Simulation summary

When a film of cubic iridium(111) on trigonal SrMg$_{2}$N$_{2}$(0001) is calculated with r2SCAN+rVV10 (remark: this method failed a lab check: work of separation), the W$_{sep}$ is 1.81 J m-2.

We ran r2SCAN+rVV10 on a film of fcc gold(110) on D03 triiron silicide (110) and found that its W$_{sep}$ is 2.97 J m-2, its minimum distance across the interface d$_{min}$ is 2.58 Å and its ΔΦ (film relative to the substrate) is 0.227 eV.

We ran r2SCAN+rVV10 on a film of monoclinic hafnium triselenide (001) on pyroxene-type BiGaO$_{3}$(001) and found that its W$_{sep}$ is 0.297 J m-2, its minimum distance across the interface d$_{min}$ is 2.93 Å and its interface dipole potential step ΔV is -0.256 eV.

When Pm-3m VIr3(110) on Im-3m W(110) is calculated with r2SCAN+rVV10, the W$_{sep}$ is 5.94 J m-2, the minimum distance across the interface d$_{min}$ is 2.51 Å and the ΔΦ (film relative to the substrate) is -0.298 eV.

We ran r2SCAN+rVV10 on a film of trigonal discandium carbide (0001) on tetragonal BaCu$_{2}$O$_{2}$(100) (remark: this method failed a lab check: work of separation) and found that its W$_{sep}$ is 3.79 J m-2.

We ran r2SCAN+rVV10 on a film of cubic CsHgF$_{3}$(110) on cubic gallium arsenide (110) and found that its W$_{sep}$ is 1.22 J m-2, its minimum distance across the interface d$_{min}$ is 1.85 Å and its interface dipole potential step ΔV is -0.0262 eV.

When a film of hexagonal dihafnium sulfide (10$\bar{1}$2) on tetragonal magnesium silicon arsenide (110) is calculated with r2SCAN+rVV10 (remark: this method failed a lab check: work of separation), the W$_{sep}$ is 2.64 J m-2.

We ran r2SCAN+rVV10 on a film of rhombohedral RbNdO$_{2}$(10$\bar{1}$4) on cubic lanthanum aluminate (110), fit 3 and found that its W$_{sep}$ is 0.943 J m-2, its minimum distance across the interface d$_{min}$ is 2.25 Å and its interface dipole potential step ΔV is -1.64 eV.

When I4/mmm TiAl3(001) on Fm-3m Ir(100), fit 2 is calculated with r2SCAN+rVV10, the W$_{sep}$ is 5.92 J m-2, the minimum distance across the interface d$_{min}$ is 2.36 Å and the ΔΦ (film relative to the substrate) is -1.37 eV.

When I4/mmm NbPd3(101) on P21/c TaON(100) is calculated with r2SCAN+rVV10 (remark: this method failed a lab check: work of separation), the W$_{sep}$ is 2.48 J m-2.

We ran r2SCAN+rVV10 on the scandium(0001)/dititanium nitride (111) interface and found that its W$_{sep}$ is 3.02 J m-2, its W$_{ad}$ (capped at 2γ_metal) is 3.00 J m-2, its contact angle is 0 degrees and its separation between the metal and substrate slabs is 2.20 Å.

We ran r2SCAN+rVV10 on the nickel monoaluminide (110)/polar orthorhombic hafnia-type hafnium oxide (110) interface (remark: this method failed a lab check: a work of adhesion's change between two substrates) and found that its W$_{sep}$ is 1.71 J m-2, its W$_{ad}$ (capped at 2γ_metal) is 1.71 J m-2 and its contact angle is 98.3 degrees.